compound; system; method; remark; result
S at the Rh(111)/α-Al2O3(0001) coincidence interface with Al-terminated α-Al2O3; Rh-site substitutional solute 2.8 Å off the interface plane, 1 solute per 0.75 nm², 3:1 surface-cell ratio, 30° in-plane rotation, Al2O3 under -2.2% and -2.2% strain; r2SCAN; "not checked against measurements; an idealized interface, with no sites tried inside the Al2O3; the cell's two interfaces act on each other across the thin layer; the host has moments that may be an artifact"; segregation energy ΔE_seg from a bulk Rh substitutional site (negative if bound) -0.16 eV
hydrogen interstitial defect in a-In-Zn-O, In/Zn = 1/3; -; DD-PBE0; "a learned potential made the glass; not checked against measurements; only 7 of 28 sites gave a value; in r2SCAN it would probably ionise first at some sites; a larger cell would probably lower r2SCAN's barrier at most sites"; σ over sites of the lowest single-hop barrier for metal-bonded H to hydroxyl, charge -1 0.38 eV
oxygen-doped wurtzite Al0.75Sc0.25N (6.25% of the anion sites) with 2.08% compensating cation vacancies; (0001) film, in-plane biaxial strain 0%, a single quasi-random Al35Sc12N45O3 configuration; r2SCAN; not checked against measurements; "lattice parameter a 3.225 angstrom; unit-cell edge c 5.012 angstrom"
Si (silicon); Al_Si-C_i, charge 0, spin 1/2, about C2v symmetry, nucleus: Si with 1 C at 1.82 Å and 3 Si at 2.33 to 2.46 Å, 1.82 Å from the atom with the most spin, mean of 2 alike; HSE06; the isotropic part lacks core polarization; "smallest-magnitude principal value of the ²⁹Si hyperfine tensor 31.5 MHz; middle principal silicon-29 HFC value by magnitude 32.6 MHz; ²⁹Si A-tensor eigenvalue of greatest magnitude 33.5 MHz"
one Ta atom adsorbed on O-covered TiN(111) (1 ML O at the positions of the next N plane); -; r²SCAN+rVV10; "this method missed its lab check on metal adatoms; an idealized termination"; adatom adsorption energy E_ads (gas-phase atom as zero, negative if bound) -5.827 eV
aqueous cleavage of the Si-O bond of Si(CH3)-O at a corner of the cage Si4O6, whose other corners bear H (a cluster model of a low-k organosilicate) by HF with H3O⁺; associative reaction path, 1 M etchant as a preformed complex, 3 added explicit waters; LC-ωPBE-D3(BJ)/SMD//B3LYP-D4; this method missed its lab check; "reactant-complex free energy at 25 °C, referenced to the free reactants 34.0 kJ/mol; ΔG of the adduct intermediate with respect to the separate reactants at 25 °C 72.0 kJ/mol; Gibbs free energy ΔG at 25 °C of the second transition state, involving cleavage of the Si–O bond and 2 hydrogen transfers, referenced to infinitely separated reactants 76.4 kJ/mol; relative Gibbs energy of the post-reaction complex (25 °C, separated reactants as zero) -44.5 kJ/mol"
gas-phase dissociative electron attachment e⁻ + SbMe2(SMe) → SbMe2 + SMe⁻; -; r²SCAN-D4//ωB97X-D3(BJ); not checked against measurements; thermochemical threshold Eth(0 K) 0.75 eV
V–In pair (neutral atoms, isolated); collision treated classically, repulsive wall only, lowest state found, as a function of relative translational energy; scalar-relativistic PBE0; not checked against measurements; "transport cross-section σtr at E = 100 eV 4.48 Å²; transport cross-section σtr at E = 300 eV 2.67 Å²; transport cross-section σtr at E = 1000 eV 1.41 Å²; transport cross-section σtr at E = 3000 eV 0.738 Å²"
organosilicate glass (SiCOH) with one methyl group to three Si (modelled as Si30C10O55H30); reaction Si-CH3 + NH3 → Si-NH2 + CH4 of one molecule with one Si-CH3 bond, at one 1.83 Å bond picked as typical, with the attacked Si bonded to 3 O and 1 C, and the leaving C to 3 H and 1 Si at angles of 110°, 111° and 111° to the bond; r²SCAN on r²SCAN+rVV10 geometries; "the same calculation in r2SCAN+rVV10 missed its lab check on reaction energies; the glass is a bond-switching model"; reaction energy (relative to the gas-phase molecule and pristine glass, by-product in the gas phase, negative if exothermic) -0.69 eV
bare a-InGaZnO4; "Si atom (in ClH2Si; bonded to 2 H and Cl, and to O of the surface) of reacted SiH2Cl2 (split into ClH2Si (on O and Zn) and Cl (on Ga)), adsorption density 0.86 nm⁻²"; r²SCAN ΔSCF on r²SCAN+rVV10 geometries; "its lab check passed, but had no case like this; one small patch, and a learned potential made the glass; other products may be lower"; Si 2p3/2 XPS binding energy referred to the vacuum level of the surface before adsorption and calibrated to a single measured peak 108.05 eV
B_W defect 1.2 Å beneath the Si-terminated surface of tetragonal WSi2(112); B shifts off the site during geometry optimization; r²SCAN+rVV10 on rescaled rev-vdW-DF2 geometries; "the same calculation in rev-vdW-DF2 missed its lab check on pure metals; metastable, as a structure with a displaced host atom lies lower"; "substitution energy of B for W (B referenced to gas-phase BH3 minus 3/2 H2, W to solid W) 2.95 eV; energy of segregation from the corresponding site 5.1 Å deep to this site (negative if favorable) -0.95 eV"
RuO3(OH) adsorbed on the (100) facet of RuAl with Al as the terminating layer; -; RPBE//rev-vdW-DF2; the same calculation in rev-vdW-DF2 missed its lab check; E_f [reference phases: Ru(s), H2O(g), H2(g)] -0.96 eV
surface scission of the Al–CH3CH(CH2)CH3 bond, Al(CH3CH(CH2)CH3)* → Al* + CH3CH(CH2)CH3*, on RhAl(110) with mixed Al/Rh termination; -; optB88-vdW//rev-vdW-DF2; this method puts whole depositions too far uphill; reaction energy at infinite separation of the adsorbed species 0.89 eV
EtSH adsorbed on bare Ge(100), with buckled dimers (p(2×2)); intact molecule, surface coverage 0.78 nm^-2; RPA@PBEsol//r²SCAN+rVV10; this method missed its lab check; energy of adsorption, negative when adsorption is favorable -0.95 eV
Ga-Zn-O in the amorphous phase (Ga:Zn at. ratio 2:1); Ga atom (bonded to 4 O at 1.82 to 1.93 Å) (the higher in coupling of 2 such), defect-free quenched configuration #2; LAK on r²SCAN geometries; "such values missed their lab check; a learned potential made the glass"; quadrupole interaction constant C_Q of the ⁷¹Ga nucleus 25.4 MHz
the reaction Ti(C6H6)* → Ti(cyclo[CCHCHCHCHCH])* + H* on Al-terminated γ-TiAl(110); -; harmonic transition-state theory on RPBE//rev-vdW-DF2; may include the slab's own magnetism; "200 °C forward rate constant, log10(k/s⁻¹) -6.6; 300 °C forward rate constant, log10(k/s⁻¹) -3.2; 400 °C forward rate constant, log10(k/s⁻¹) -0.9"
Pca2_1 HfO2 (001) slab in vacuum (6 cation layers); P along [001], 1×2 supercell, 2 each of OH⁻ on the (+) polar surface and H⁺ on the (−) polar surface, Hf-site doping with 2 La plus 1 O vacancy per 52 Å² supercell, La in cation layer 1 counted from the (−) surface; PBEsol on r²SCAN+rVV10 geometries; "the same calculation in r2SCAN+rVV10 missed its lab check; includes a lasting rearrangement of the host; the doped film is only metastable with the dopants in the middle"; segregation energy relative to the film center (negative if favorable) -0.852 eV per La
amorphous SiO2 with a surface OH density of 4.1 nm⁻²; band of the umbrella of CH3 bonded to N (2 modes per cell) at the reacting site after the step O-H* + O-Hf(C5H5)(NMe2)2* → (O)2Hf(C5H5)(NMe2)* + HNMe2 (earlier: HfCp(NMe2)3 binds at O-H and loses NMe2 as HNMe2), cell covering 1.5 square nanometres; PBEsol; "not checked against measurements; one small patch, and a learned potential made the glass; the product may have lower forms"; IR intensity per cell with the field normal to the surface 2.1 km/mol
ZrO2 glass; one Ne atom, in the ring of 5 Zr and 5 O forming one cell's limiting constriction, whose centre lies 1.61 Å from the nearest atom of the undistorted network, shortest contact 2.12 Å for Ne···O; r²SCAN+rVV10; "a learned potential made the glass; bonds of the glass change"; "site-to-site jump distance across the barrier 3.8 angstrom; maximum host-atom displacement between the endpoints of the migration step 1.2 angstrom; saddle-point energy of that single hop relative to its higher-energy endpoint (lower-precision settings) 0.53 eV; diffusion barrier of that individual hop from its more stable site, with coarser settings 2.20 eV"
gaseous [GaMe2F]2; -; PBE0-D3(BJ); -; "Ga-C internuclear separation (center-ligand) 1.940 angstrom; Ga-F internuclear separation (center-ligand) 1.954 angstrom; intrinsic atomic orbital charge on the central Ga 1.10 e; Bader charge of the central Ga atom 1.57 e; M···M distance (M = central atom) 2.999 angstrom"
wurtzite cadmium selenide; W_Cd center; HSE06; -; zero-phonon transition energy for hole capture by the q = +1 defect 1.30 eV
reaction tmm* → CH2C(CH)CH2* + H* on Mo(111); tmm: trimethylenemethane; harmonic transition-state theory on RPBE//rev-vdW-DF2; -; "200 °C forward rate constant, log10(k/s⁻¹) 3.4; 300 °C forward rate constant, log10(k/s⁻¹) 5.1; 400 °C forward rate constant, log10(k/s⁻¹) 6.3; base-10 logarithm of the per-site reverse rate constant in s⁻¹ at 300 °C and unit coverages 5.3"
cuprite cuprous oxide; V_O-H_i, charge +1, D2d but nearly Td symmetry, local vibrational mode: the highest of 2, 2-fold degenerate; r2SCAN; the H fills the vacancy; "vibrational frequency in the harmonic approximation 1318 cm-1; harmonic vibrational frequency (72-site supercell, single k-point) 1289 cm-1; ω_harm (defect H → D) 939 cm-1"
MgO (magnesium oxide); N_O center; HSE06; "a charge may not be stable; the carriers may be the host's own; the host's gap may be too narrow; not checked against measurements"; "E(+3/+1) - E_VBM 0.17 eV; E_CBM - E(+3/+1) 6.36 eV"